DFT results

an O vacancy with added NH near the interface of amorphous Al2O3 on amorphous InGaZnO4, 0.7 Å into the amorphous InGaZnO4 from interface 2 | HISS (remark: one site in one model; not checked against measurements) | energy released on binding a free NH radical (positive if bound), charge +1 throughout: 4.64 eV | energy released on binding a free NH radical (positive if bound), charge 0 throughout: 5.75 eV
O vacancy with extra NH, near the a-Al2O3/a-InGa3Zn2O8 interface, distance from interface 1 into the amorphous InGa3Zn2O8: 0.3 Å | HSE06 (remark: one site in one model; includes a wider rearrangement of the stack; a lower structure may be missing; not checked against measurements) | binding energy of NH relative to the free radical (Fermi energy at the centre of the band gap of amorphous InGa3Zn2O8, positive if favourable): 1.42 eV | binding energy with respect to the gas-phase NH radical (positive when bound) for EF at the conduction band edge of amorphous InGa3Zn2O8: 4.28 eV
an O vacancy with added NH near the interface of amorphous HfO2 on amorphous In2O3, 6.5 Å into the amorphous In2O3 from interface 1 | HSE06 (remark: one site in one model; not checked against measurements) | energy released on binding a free NH radical (positive if bound), charge 0 throughout: 4.67 eV
O vacancy with extra NH, near the a-SiO2/a-InGaZnO4 interface, distance from interface 1 into the amorphous InGaZnO4: 3.3 Å | HSE06 (remark: one site in one model; includes a wider rearrangement of the stack; not checked against measurements) | energy released on binding a free NH radical (positive if bound), charge +1 throughout: 2.19 eV | energy released on binding a free NH radical (positive if bound), charge 0 throughout: 3.91 eV